Calculated properties

zinc-blende MgSe (F-43m), applied [001]–[110] shear of +2.25%
functional: PBEsol+D3(BJ)
m_h* (harmonic average over directions): 0.527 mₑ
total energy per atom referenced to zero strain: 0.873 meV/atom
σ_shear: 0.490 GPa

Cs2NaYbCl6 (Fm-3m)
functional: DFT (r2SCAN)
remark: doubtful
m_h* (harmonic average over directions): 1.790 mₑ

K4Na2SbBi (P-6m2)
functional: mTASK
m_h* (harmonic average over directions): 0.975 mₑ

Pb₇S₂Se₂Te₃ (R-3m)
functional: optB88-vdW
remark: doubtful
m_h* (harmonic average over directions): 0.141 mₑ